Calculated properties

formula	symmetry	case	method	remark	log10 of the equilibrium association constant K = [XY]/([X][Y]) in dilute solution at 100 °C (pair and free-solute concentrations per host atom)	log10 of the equilibrium association constant K = [XY]/([X][Y]) in dilute solution at 400 °C (pair and free-solute concentrations per host atom)
cubic Mo	Im-3m, #229	pair of substitutional nickel (replacing molybdenum) and interstitial carbon atoms, 108-atom host supercell	RPBE on rescaled r2SCAN geometries	not checked against measurements; the interaction reaches far, so further shells and periodic images may matter; only an order of magnitude, with no vibrational entropy	13.4	7.6
cubic Ir	Fm-3m, #225	F_Ir–O_Ir defect pair, with both F and O off-center,, 108-atom host supercell	PBEsol on rescaled r2SCAN geometries	not checked against measurements; may include binding to the vacancies beside the guests; the two sharing one site, which wasn't tried, may be lower; the interaction reaches far, so further shells and periodic images may matter; only an order of magnitude, with no vibrational entropy	18.4	10.2
cubic Co	Fm-3m, #225	Mn-F complex (substitutional Mn and off-center substitutional F on two Co sites), 108-atom host supercell	PBEsol on rescaled r2SCAN geometries	not checked against measurements; may include binding to the vacancy beside F; only an order of magnitude, with no vibrational entropy	4.2	2.6
cubic RuAl intermetallic	Pm-3m, #221	pair of substitutional copper (replacing ruthenium) and interstitial oxygen atoms, CsCl-type, supercell with 108 lattice sites	RPBE on rescaled r2SCAN geometries	not checked against measurements; the interaction reaches far, so further shells and periodic images may matter; only an order of magnitude, with no vibrational entropy	2.7	1.9